## methylated a-SiO₂ slab modeling SiOCH, bearing 2.8 Si-CH₃ groups and 1.4 OH groups per nm², H2 adsorbed on a full inhibitor layer of octylphosphonic acid (bound by OctPO3H2 + OH* → PC8H18O3* + H2O; 0.7 per nm²), A = 1.45 nm² per cell
transition-state theory on rev-vdW-DF2//r2SCAN+rVV10 results
remark: r2SCAN+rVV10 missed its lab check on layers' densities and losses; one patch of a glass that a learned potential made; the slab may have a lower form
molecular desorption activation energy from the local Arrhenius slope at 250 °C: 0.02 eV
log10 of the rate constant for non-dissociative desorption in s⁻¹ at 150 °C: 12.6
log10 of the rate constant for non-dissociative desorption in s⁻¹ at 250 °C: 12.7
log10 of the rate constant for non-dissociative desorption in s⁻¹ at 350 °C: 12.7
log10 of the rate constant for non-dissociative desorption in s⁻¹ at 450 °C: 12.7

## bare TiN(100), hexanethiol adsorbed, 1.16 nm² cell
transition-state theory on rev-vdW-DF2//r2SCAN+rVV10 results
remark: not checked against measurements; crowded by its periodic images
molecular desorption activation energy from the local Arrhenius slope at 250 °C: 1.04 eV
log10 of the rate constant for non-dissociative desorption in s⁻¹ at 150 °C: 6.1
log10 of the rate constant for non-dissociative desorption in s⁻¹ at 250 °C: 8.5
log10 of the rate constant for non-dissociative desorption in s⁻¹ at 350 °C: 10.1
log10 of the rate constant for non-dissociative desorption in s⁻¹ at 450 °C: 11.2

## bare a-Al₂O₃, MoCl5 adsorbed on a full inhibitor layer of (dimethylamino)trimethylsilane (bound by SiMe3(NMe2) → SiC4H12N* + CH3*; 0.9 per nm²), A = 1.11 nm² per cell
transition-state theory on HSE06-D3(BJ)//r2SCAN+rVV10 results
remark: not checked against measurements; one patch of a glass that a learned potential made; with estimated vibrations
molecular desorption activation energy from the local Arrhenius slope at 400 °C: 1.51 eV
log10 of the rate constant for non-dissociative desorption in s⁻¹ at 250 °C: 3.4
log10 of the rate constant for non-dissociative desorption in s⁻¹ at 400 °C: 6.7
log10 of the rate constant for non-dissociative desorption in s⁻¹ at 550 °C: 8.7

## pristine W(110), (1,3-cyclohexadiene)(p-cymene)ruthenium adsorbed, A = 1.13 nm² per cell
transition-state theory on optB88-vdW//r2SCAN+rVV10 results
remark: not checked against measurements; crowded by its periodic images; the adsorbed molecule has a nearly broken bond
molecular desorption activation energy from the local Arrhenius slope at 250 °C: 3.98 eV
log10 of the rate constant for non-dissociative desorption in s⁻¹ at 150 °C: -27.2
log10 of the rate constant for non-dissociative desorption in s⁻¹ at 250 °C: -18.1
log10 of the rate constant for non-dissociative desorption in s⁻¹ at 350 °C: -11.9
log10 of the rate constant for non-dissociative desorption in s⁻¹ at 450 °C: -7.5

## pristine Ru(0001), bis(cyclopentadienyl)ruthenium adsorbed on a full inhibitor layer of butanal (bound by butanal → C4H7O* + ½ H2; 3.8 per nm²), A = 1.57 nm² per cell
transition-state theory on rev-vdW-DF2//r2SCAN+rVV10 results
remark: not checked against measurements; with estimated vibrations
molecular desorption activation energy from the local Arrhenius slope at 250 °C: 0.50 eV
log10 of the rate constant for non-dissociative desorption in s⁻¹ at 150 °C: 10.3
log10 of the rate constant for non-dissociative desorption in s⁻¹ at 250 °C: 11.5
log10 of the rate constant for non-dissociative desorption in s⁻¹ at 350 °C: 12.2

## amorphous Ta₂O₅ with 4.7 OH/nm², pyridine adsorbed, A = 1.27 nm² per cell
transition-state theory on HSE06-D3(BJ)//r2SCAN+rVV10 results
remark: not checked against measurements; one patch of a glass that a learned potential made; the slab has a lower form
molecular desorption activation energy from the local Arrhenius slope at 250 °C: 1.42 eV
log10 of the rate constant for non-dissociative desorption in s⁻¹ at 150 °C: 0.1
log10 of the rate constant for non-dissociative desorption in s⁻¹ at 250 °C: 3.4
log10 of the rate constant for non-dissociative desorption in s⁻¹ at 350 °C: 5.5
log10 of the rate constant for non-dissociative desorption in s⁻¹ at 450 °C: 7.1

## amorphous MoO₃ slab with a surface OH density of 4.1 per nm², modeling the native oxide on molybdenum, MoCl5 adsorbed on a full inhibitor layer of butanethiol (bound by BuSH + OH* → C4H9S* + H2O; 4.1 per nm²), less one molecule per cell,, A = 1.46 nm² per cell
transition-state theory on r2SCAN+rVV10 results
remark: not checked against measurements; one patch of a glass that a learned potential made; with estimated vibrations
molecular desorption activation energy from the local Arrhenius slope at 400 °C: 0.79 eV
lg(A/s⁻¹) for desorption of the undissociated molecule, T = 400 °C: 17.8
log10 of the rate constant for non-dissociative desorption in s⁻¹ at 250 °C: 10.2
log10 of the rate constant for non-dissociative desorption in s⁻¹ at 400 °C: 11.9
log10 of the rate constant for non-dissociative desorption in s⁻¹ at 550 °C: 13.0

## amorphous Si3N4 with 4.3 NH2 and 4.3 NH per nm², bis(ethylbenzene)molybdenum adsorbed on a full inhibitor layer of acetylacetone (enol) (bound by Hacac + NH2* → C5H7O2* + NH3; 3.4 per nm²), less one molecule per cell,, 1.16 nm² cell
transition-state theory on optB88-vdW//r2SCAN+rVV10 results
remark: not checked against measurements; crowded by its periodic images; one patch of a glass that a learned potential made; the slab has a lower form; with estimated vibrations
molecular desorption activation energy from the local Arrhenius slope at 250 °C: 1.16 eV
log10 of the rate constant for non-dissociative desorption in s⁻¹ at 150 °C: 4.5
log10 of the rate constant for non-dissociative desorption in s⁻¹ at 250 °C: 7.2
log10 of the rate constant for non-dissociative desorption in s⁻¹ at 350 °C: 9.0

## amorphous HfO2 with 6.7 OH per nm², MoO2Cl2 adsorbed on a full inhibitor layer of acetylacetone (enol) (bound by Hacac + OH* → C5H7O2* + H2O; 3.3 per nm²), less one molecule per cell,, 1.19 nm² cell
transition-state theory on r2SCAN+rVV10 results
remark: not checked against measurements; one patch of a glass that a learned potential made; with estimated vibrations
molecular desorption activation energy from the local Arrhenius slope at 400 °C: 1.21 eV
lg(A/s⁻¹) for desorption of the undissociated molecule, T = 400 °C: 17.9
log10 of the rate constant for non-dissociative desorption in s⁻¹ at 250 °C: 6.3
log10 of the rate constant for non-dissociative desorption in s⁻¹ at 400 °C: 8.9
log10 of the rate constant for non-dissociative desorption in s⁻¹ at 550 °C: 10.5